compound, system, theory, remark, result
α-cristobalite SiO2(101) with 4.9 single silanols per nm², "band of the Si-O stretch of OH bonded to Si (the higher in wavenumber of 2 such; one mode per cell) at the reacting site after the step O-SiH3* + H2O → O-SiH2(OH)* + H2 (earlier: SiH3(NiPr2) binds at O-H and loses NiPr2 as HNiPr2), 1.6 nm² cell", PBEsol, the product may have lower forms, mean length of the stretching bonds 1.625 Å
hydroxylated (001) face of monoclinic-phase HfO2 with bridge-bonded OH at an areal density of 7.6 nm⁻², "band of the antisymmetric Hf-O stretch of OH bonded to two Hf (mixed with the symmetric Hf-O stretch of OH bonded to two Hf; bend of OH bonded to two Hf; 4 modes per cell), 1.1 nm² surface cell", HSE06-D3(BJ), -, mean length of the stretching bonds 2.150 Å
β-Si3N4(0001) with 6.0 NH2/nm² and 6.0 NH/nm², "band of the antisymmetric Mo-Cl stretch of Cl bonded to Mo (one mode per cell) at the reacting site after the step N-MoCl4* + NH3 → N-MoCl3(NH2)* + HCl (earlier: MoCl5 binds at N-H and loses Cl as HCl; one surface proton had also moved), 1.5 nm² surface cell", rev-vdW-DF2, the product may have lower forms, mean length of the stretching bonds 2.378 Å
clean (0001) surface of ruthenium, "band of the antisymmetric N-C stretch of CH3 bonded to N (mixed with the rock of CH3 bonded to N; the higher in wavenumber of 2 such; 4 modes per cell) at the reacting site after the step Hf(NMe2)4 → Hf(NMe2)3* + NMe2*, 1.0 nm² surface cell", r2SCAN+rVV10, the product may have lower forms, mean length of the stretching bonds 1.457 Å; Cartesian force constant between the bond's two atoms (along the bond) 19.1 eV/Å²; share of the named motion in the band 60 %